Simulation summary

When the ligand transfer F* + Al(CH3)3 → CH3* + AlF(CH3)2, which hands CH3 to a top Sc atom (originally bonded to 5 F) on 5-coordinated surface site of ScF<sub>3</sub> (100) (1.62 nm² cell) is calculated with r2SCAN+rVV10, the new C–Sc bond length in the product is 2.53 angstrom.